Calculated properties

compound, case, method, remark, result
P42/nmc ZrO2(001)/P42/mcm AgTaF6(001) heterostructure, -, r2SCAN+rVV10 with HSE06 band edges, -, valence band offset (ZrO2 relative to AgTaF6) 0.10 eV; conduction band offset (ZrO2 relative to AgTaF6) 0.59 eV
P42/nmc ZrO2(101) on a Pmmm KAuO2(001) substrate, -, r2SCAN+rVV10, -, W_sep 0.22 J/m^2; shortest interfacial contact distance 2.93 angstrom; dipole potential step across the interface 1.29 eV
Ga_Si substitutional impurity at the NiSi(001)∥Si(001) interface, areal density 0.56 × 10¹⁴ cm⁻², r2SCAN meta-GGA, an idealized interface; this method failed its lab check, Schottky barrier height change for electrons relative to the clean interface -0.02 eV
C2/m TaAs2(20-1) contact on P63mc BeO(10-10), -, r2SCAN+rVV10 with HSE06 band edges, this method failed a lab check: a barrier's change between two metals on one substrate, n-SBH 5.97 eV; p-SBH 3.63 eV
I222 Ag2BaSnS4(010)/Amm2 La4O4Se3(100) heterostructure, -, r2SCAN+rVV10 with HSE06 band edges, -, valence band offset (Ag2BaSnS4 relative to La4O4Se3) 0.64 eV; conduction band offset (Ag2BaSnS4 relative to La4O4Se3) -0.27 eV
Au(111) on PdSi(011) (MnP structure), -, r2SCAN+rVV10, -, W_sep 2.42 J/m^2; Wad (capped at 2γ_metal) 2.42 J/m^2; equilibrium wetting angle θeq 12 °; vertical distance across the interface 1.81 angstrom
interface between Hf0.5Zr0.5O1.22N0.52 and GaN, -, dielectric-dependent PBE0, a learned potential made the glass, calculated energy gap of the insulator 4.083 eV
C2/c Cu6Sn5(100) on I-43d Sc4C3(110), -, r2SCAN+rVV10, this method failed a lab check: work of separation, W_sep 2.56 J/m^2